| Compound | Case | Functional | Remark | Result |
|---|---|---|---|---|
| gaseous MoOCl2 | p = 10 Pa, p(N2) = 100 Pa | unimolecular rate theory on ωB97M-V//PBE0-D3(BJ) | this method missed its lab check on main-group rates | log k upper limit (base 10, k in s⁻¹) for total one-step unimolecular decomposition at 100 °C -45.8; log k upper limit (base 10, k in s⁻¹) for total one-step unimolecular decomposition at 200 °C -33.4; log k upper limit (base 10, k in s⁻¹) for total one-step unimolecular decomposition at 300 °C -25.4; log k upper limit (base 10, k in s⁻¹) for total one-step unimolecular decomposition at 400 °C -19.9 |
| gaseous RuCl2(CO)3 | 10 Pa in 100 Pa of N2 | unimolecular rate theory on CCSD(T)//PBE0-D3(BJ) | the same calculation in ωB97M-V missed its lab check on main-group rates; faster routes may be missing | log k upper limit (base 10, k in s⁻¹) for total one-step unimolecular decomposition at 100 °C 6.9; log k upper limit (base 10, k in s⁻¹) for total one-step unimolecular decomposition at 200 °C 6.9; log k upper limit (base 10, k in s⁻¹) for total one-step unimolecular decomposition at 300 °C 6.8; log k upper limit (base 10, k in s⁻¹) for total one-step unimolecular decomposition at 400 °C 6.8 |
| gaseous SiF2I2 | 10 Pa in 100 Pa of N2 | unimolecular rate theory on PBE0-D3(BJ) | the same calculation in ωB97M-V missed its lab check on main-group rates | log k upper limit (base 10, k in s⁻¹) for total one-step unimolecular decomposition at 100 °C -25.8; log k upper limit (base 10, k in s⁻¹) for total one-step unimolecular decomposition at 200 °C -17.4; log k upper limit (base 10, k in s⁻¹) for total one-step unimolecular decomposition at 300 °C -12.0; log k upper limit (base 10, k in s⁻¹) for total one-step unimolecular decomposition at 400 °C -8.3; lower bound on decomposition temperature T_dec, defined by a total one-step unimolecular rate of 0.01 s⁻¹ 705 °C |
| gaseous WF6 | 10 Pa in 100 Pa of N2 | unimolecular rate theory on PBE0-D3(BJ) | the same calculation in ωB97M-V missed its lab check on main-group rates | log k upper limit (base 10, k in s⁻¹) for total one-step unimolecular decomposition at 100 °C -48.1; log k upper limit (base 10, k in s⁻¹) for total one-step unimolecular decomposition at 200 °C -33.9; log k upper limit (base 10, k in s⁻¹) for total one-step unimolecular decomposition at 300 °C -24.7; log k upper limit (base 10, k in s⁻¹) for total one-step unimolecular decomposition at 400 °C -18.2 |
| gaseous CH3CCH | p = 10 Pa, p(N2) = 100 Pa | unimolecular rate theory on ωB97M-V//PBE0-D3(BJ) | this method missed its lab check on main-group rates; faster routes may be missing | log k upper limit (base 10, k in s⁻¹) for total one-step unimolecular decomposition at 100 °C -36.4; log k upper limit (base 10, k in s⁻¹) for total one-step unimolecular decomposition at 200 °C -25.3; log k upper limit (base 10, k in s⁻¹) for total one-step unimolecular decomposition at 300 °C -18.1; log k upper limit (base 10, k in s⁻¹) for total one-step unimolecular decomposition at 400 °C -13.2 |
| gaseous MoCp2Cl2 | p = 10 Pa, p(N2) = 100 Pa | unimolecular rate theory on CCSD(T)//PBE0-D3(BJ) | the same calculation in ωB97M-V missed its lab check on main-group rates; the fastest channel needs a change of spin, so may be far slower | log k upper limit (base 10, k in s⁻¹) for total one-step unimolecular decomposition at 100 °C -17.7; log k upper limit (base 10, k in s⁻¹) for total one-step unimolecular decomposition at 200 °C -9.3; log k upper limit (base 10, k in s⁻¹) for total one-step unimolecular decomposition at 300 °C -3.8; log k upper limit (base 10, k in s⁻¹) for total one-step unimolecular decomposition at 400 °C 0.0; lower bound on decomposition temperature T_dec, defined by a total one-step unimolecular rate of 0.01 s⁻¹ 345 °C |
| gaseous MoOBr4 | 10 Pa in 100 Pa of N2 | unimolecular rate theory on CCSD(T)//PBE0-D3(BJ) | the same calculation in ωB97M-V missed its lab check on main-group rates | log k upper limit (base 10, k in s⁻¹) for total one-step unimolecular decomposition at 100 °C -2.1; log k upper limit (base 10, k in s⁻¹) for total one-step unimolecular decomposition at 200 °C 0.9; log k upper limit (base 10, k in s⁻¹) for total one-step unimolecular decomposition at 300 °C 2.7; log k upper limit (base 10, k in s⁻¹) for total one-step unimolecular decomposition at 400 °C 3.8; lower bound on decomposition temperature T_dec, defined by a total one-step unimolecular rate of 0.01 s⁻¹ 105 °C |
| gaseous TiBr4 | p = 10 Pa, p(N2) = 100 Pa | unimolecular rate theory on CCSD(T)//PBE0-D3(BJ) | the same calculation in ωB97M-V missed its lab check on main-group rates | log k upper limit (base 10, k in s⁻¹) for total one-step unimolecular decomposition at 100 °C -27.1; log k upper limit (base 10, k in s⁻¹) for total one-step unimolecular decomposition at 200 °C -18.2; log k upper limit (base 10, k in s⁻¹) for total one-step unimolecular decomposition at 300 °C -12.6; log k upper limit (base 10, k in s⁻¹) for total one-step unimolecular decomposition at 400 °C -8.8; lower bound on decomposition temperature T_dec, defined by a total one-step unimolecular rate of 0.01 s⁻¹ 730 °C |